Computed values

Calculations on the reaction O-Sn(NMe2)3* + H2S → O-Sn(NMe2)2(SH)* + HNMe2 (co-reactant's ligand exchange; following O-H* + Sn(NMe2)4 → O-Sn(NMe2)3* + HNMe2; the grafted Sn is bonded to one O of the surface) on (101) face of α-cristobalite (SiO2) bearing 4.9 single silanols (≡Si–OH) per square nanometre (1.63 nm² supercell) with rev-vdW-DF2//r2SCAN+rVV10 (remark: r2SCAN+rVV10 missed its lab check on barriers) yield a forward barrier relative to an intermediate of 0.19 eV, a transition-state energy relative to the separated reactants of -0.35 eV, an E(TS) − E(adsorbed products) of 0.35 eV and an overall barrier E_b (biggest climb from any state to a downstream state, up to and including desorption) of 0.19 eV.